First-principles data

formula & symmetry & theory & result \\
\hline
TiLaSbO$_6$ & P$\bar{3}$1c & r2SCAN & bulk modulus 145 GPa \\
PaKRb$_2$S$_4$ & P2/m & r²SCAN+rVV10 shifted to the HSE06 gap & refractive index at 589 nm (at 53° from a) 2.03; refractive index at 589 nm (along b) 2.22; refractive index at 589 nm (at 35° from c) 2.27 \\
EuRbGeS$_4$ & P2$_1$ & r²SCAN+rVV10 & site moments (Eu) 6.34 μB \\
Co$_4$TiSi$_2$ & P4$_2$/mnm & r2SCAN & magnetisation 0.85 T; spin polarisation at Fermi level -16 % \\